Calculated properties

compound & space group & case & method & remark & substitutional energy [eV] \\
\hline
Cu$_2$C$_3$S$_3$ & P$\bar{1}$ & substitutional germanium impurity at the carbon site (GeC) (site 3 of 3), 1 in every 12 substituted & HSE06 hybrid DFT & doubtful: it includes the strain energy of another functional's geometry & 2.40 \\
WMo3S2Se6 & Pm & V substituting for Mo (site 2 of 3), 1 in 6 & rVV10 & - & 0.08 \\
gamma titanium aluminide & - & substitutional copper impurity at the aluminum site (CuAl), 1 in every 16 substituted & BLYP & doubtful: it includes the strain energy of another functional's geometry & 0.68 \\
Ba2BiNbO6 & C2/c & Ca substituting for Ba (site 2 of 2), 1 in 8 & PET-OMat-S+D3(BJ) (machine-learned potential) & - & 0.18 \\
AlCo$_2$Si$_2$ & P$\bar{3}$m1 & substitutional nickel impurity at the cobalt site (NiCo), 1 in every 18 substituted & r2SCAN+rVV10 & doubtful: it includes the strain energy of another functional's geometry & -0.26 \\
Zn$_2$Hg$_4$CdTe$_7$ & Imm2 & substitutional selenium impurity at the tellurium site (SeTe) (site 3 of 7), 1 in every 14 substituted & r2SCAN meta-GGA & - & -0.23 \\
SnMo$_2$WS$_8$ & P$\bar{6}$m2 & substitutional nitrogen impurity at the sulfur site (NS) (site 1 of 4), 1 in every 24 substituted & rVV10 & - & 1.81 \\
Sn$_3$InAg$_4$Ba$_2$ & C222 & substitutional cadmium impurity at the tin site (CdSn) (5-fold site), 1 in every 9 substituted & r2SCAN+SOC & doubtful: it includes the strain energy of another functional's geometry & 0.44 \\
Mg3Cd3Se5Te & P3m1 & I substituting for Se (site 5 of 5), 1 in 20 & r2SCAN meta-GGA & - & 1.92 \\
SnGa$_2$MgAs$_4$ & I$\bar{4}$2m & substitutional thallium impurity at the gallium site (TlGa), 1 in every 8 substituted & GGA-PBEsol & - & 0.88 \\
Zn$_4$HgTe$_5$ & I$\bar{4}$m2 & substitutional bismuth impurity at the tellurium site (BiTe) (site 1 of 3), 1 in every 25 substituted & HSE06 hybrid DFT & doubtful & 2.38 \\
CoMo$_3$V$_4$ & P4/mmm & substitutional niobium impurity at the molybdenum site (Nb$_\text{Mo}$) (8-fold site), 1 in every 12 substituted & GGA-PBEsol & - & 0.32 \\
Au2Sn3 & R-3c & Pt substituting for Au, 1 in 12 & optB88-vdW & doubtful: it includes the strain energy of another functional's geometry & -0.66 \\
Pd$_6$YSb$_4$ & P$\bar{6}$m2 & substitutional phosphorus impurity at the antimony site (PSb) (6-fold site), 1 in every 12 substituted & HSE06 hybrid DFT & - & 0.02 \\
Al$_3$B$_3$As$_4$Sb$_2$ & P3m1 & substitutional sulfur impurity at the arsenic site (SAs) (site 2 of 4), 1 in every 12 substituted & GGA-PBEsol & - & 0.02 \\
PtAu2Sn3 & R-3c & In substituting for Sn, 1 in 12 & SOGGA & doubtful: it includes the strain energy of another functional's geometry & 0.06 \\